Calculated properties

We ran r2SCAN on a (110) slab of Cd₇MgTe₈ (#216) (remark: on the MgCd3Te4 side of (110), next to Cd and Te) and found that its activation barrier Ea for H₂(ads) dissociation calculated with the r2SCAN functional is 1.63 eV, its energy barrier for dissociating gaseous H₂ on the surface (r²SCAN) is 1.542 eV and its r2SCAN TS energy for H₂ dissociation relative to the gas-phase molecule and clean surface is 1.54 eV. We ran r2SCAN+rVV10 on Ga₂MgSe₂Te₂ (#5) and found that its static dielectric constant for point-charge screening is 9.6. We ran r2SCAN+rVV10 on a (110) slab of Co₈Pt (#63) and found that its workfunction is 4.98 eV. When Cu₃NbSe₂Te₂ (#35) is calculated with r2SCAN+rVV10, the mean atomic volume is 23.9 Å3/atom. We ran r2SCAN+rVV10 on Cd₂₄Hg₇TcTe₃₂ (#215) and found that its mean atomic volume is 34.6 Å3/atom. We ran r2SCAN on Ta5Mo2 (I4/mmm) and found that its magnetic moment is 0.00 μB/atom. When Bi₅NbO₁₅TiW (#5) is calculated with r2SCAN, the volumetric mass density is 8.55 g/cm3, the decomposition energy ΔEd (compound minus competing phases) is 1 meV/atom and the cohesive energy Ec is 5.23 eV/atom. When a Te monovacancy in Cs₂Te (#62) is calculated with the study of a defect in HSE06 (with r2SCAN+rVV10's lattice and size correction), the depth of the deepest anion vacancy level from the nearest band edge (HSE06) is 1.25 eV and the donor ionisation energy EC − ED calculated with HSE06 is 0.36 eV. We ran HSE06 on Al₅La₉Se₂₁ (#146) and found that its mean atomic volume is 26.5 Å3/atom. We ran r2SCAN on the (102) surface of Cu2BeGeTe4 (I-4) (remark: from the mean of two faces 0.5 eV apart) and found that its IE (semilocal DFT) is 4.99 eV and its electron affinity Eea calculated with a semilocal XC functional is 4.71 eV. When a (101) slab of RhTa (#123) is calculated with r2SCAN, the surface energy γ is 2.42 J/m2. When Cu₃SiY₂ (#25) is calculated with r2SCAN, the bulk modulus is 91 GPa. We ran r2SCAN on SrCu2GeSe4 (Ama2) and found that its ΔEf is -0.82 eV/atom. When O₉Sb₂Si₃ (#176) is calculated with r2SCAN+D4, the mean atomic volume is 13.5 Å3/atom. When a (103) slab of Ba₅Sn₃ (#140) is calculated with r2SCAN, the surface energy γ is 0.54 J/m2. When Ga₂₄In₇N₃₂Zr (#215) is calculated with r2SCANh, the calculated bandgap energy is 0.00 eV.